DFT results

SrSb$_2$O$_6$(10$\bar{1}$1) covered by Nb$_2$AlC(0001), coincidence cell 3 by r2SCAN+rVV10 -> shortest film–substrate distance 2.01 Å, interfacial dipole energy 0.0322 eV
trigonal ZnTiN$_2$ (space group P3m1, trigonal) by r²SCAN -> formation enthalpy -1.0 eV atom⁻¹